With r²SCAN, we obtain for an interstitial P atom in MnP-type iridium monosilicide [Pnma, No. 62] a change of the cell's net moment with one P atom added of 0.00 μB.